First-principles data

* gaseous PtH(GeH3)(CH3)2(CO)2: ωB97X-D3(BJ) permanent dipole moment 1.83 D
* gaseous NbHCpI(CO)3: ωB97X-D3(BJ) permanent dipole moment 5.47 D
* gaseous Co(Me-amd)(SiH3), Me-amd: N,N'-dimethylacetamidinate: ωB97X-D3(BJ) permanent dipole moment 5.83 D
* gaseous SiH(CH3)2(OC(CH3)(O)): ωB97X-D3(BJ) permanent dipole moment 1.04 D